Computed values

r2SCAN run on AgMgSi2Sr (I-4m2) finished: stiffness matrix element C11 = 122 GPa, stiffness matrix element C12 = 31.4 GPa, stiffness matrix element C13 = 37.0 GPa, stiffness matrix element C33 = 136 GPa, stiffness matrix element C44 = 59.0 GPa, stiffness matrix element C66 = 39.1 GPa
r2SCAN run on B4LaW (Pbam) finished: stiffness matrix element C11 = 441 GPa, stiffness matrix element C12 = 45.4 GPa, stiffness matrix element C13 = 111 GPa, stiffness matrix element C22 = 431 GPa, stiffness matrix element C23 = 118 GPa, stiffness matrix element C33 = 400 GPa
r2SCAN run on monoclinic KClO3 (P21/m) finished: stiffness matrix element C44 = 7.0 GPa, stiffness matrix element C55 = 8.6 GPa, stiffness matrix element C66 = 17.5 GPa, stiffness matrix element C15 = 2.7 GPa, stiffness matrix element C25 = 0.7 GPa, stiffness matrix element C35 = 6.3 GPa
r2SCAN run on Ti2Mn2Co2GeSi (P-4m2) finished: stiffness matrix element C11 = 421 GPa, stiffness matrix element C12 = 136 GPa, stiffness matrix element C13 = 134 GPa, stiffness matrix element C33 = 422 GPa, stiffness matrix element C44 = 143 GPa, stiffness matrix element C66 = 146 GPa
r2SCAN run on In3Sc2Zr4 (C2/m) finished: stiffness matrix element C11 = 139 GPa, stiffness matrix element C12 = 46.1 GPa, stiffness matrix element C13 = 51.9 GPa, stiffness matrix element C22 = 123 GPa, stiffness matrix element C23 = 91.6 GPa, stiffness matrix element C33 = 128 GPa
r2SCAN run on IrSiY2 (P21/m) finished: stiffness matrix element C46 = -1.9 GPa
r2SCAN run on F4K2Pb (Pbam) finished: stiffness matrix element C44 = 15.5 GPa, stiffness matrix element C55 = 15.5 GPa, stiffness matrix element C66 = 13.0 GPa
r2SCAN run on Ni4Pd3Pt2 (C2/m) finished: stiffness matrix element C44 = 94.1 GPa, stiffness matrix element C55 = 71.1 GPa, stiffness matrix element C66 = 102 GPa, stiffness matrix element C15 = 37.2 GPa, stiffness matrix element C25 = -4.8 GPa, stiffness matrix element C35 = -24.3 GPa
r2SCAN+rVV10 run on C14H18Br2I2N2 (P-1) finished: stiffness matrix element C24 = -5.5 GPa, stiffness matrix element C25 = 2.1 GPa, stiffness matrix element C26 = -5.5 GPa, stiffness matrix element C34 = -0.1 GPa, stiffness matrix element C35 = 0.9 GPa, stiffness matrix element C36 = -1.7 GPa
r2SCAN+U run on BaFe2O6Sr (P4/mmm) finished: stiffness matrix element C11 = 263 GPa, stiffness matrix element C12 = 106 GPa, stiffness matrix element C13 = 102 GPa, stiffness matrix element C33 = 263 GPa, stiffness matrix element C44 = 111 GPa, stiffness matrix element C66 = 114 GPa
r2SCAN run on CGaNbTa (P-3m1) finished: stiffness matrix element C11 = 336 GPa, stiffness matrix element C12 = 105 GPa, stiffness matrix element C13 = 151 GPa, stiffness matrix element C33 = 312 GPa, stiffness matrix element C44 = 148 GPa, stiffness matrix element C14 = 0.2 GPa
r2SCAN run on AuIn5Sr (P4/mmm) finished: stiffness matrix element C11 = 84.5 GPa, stiffness matrix element C12 = 27.3 GPa, stiffness matrix element C13 = 35.2 GPa, stiffness matrix element C33 = 74.4 GPa, stiffness matrix element C44 = 11.6 GPa, stiffness matrix element C66 = 22.4 GPa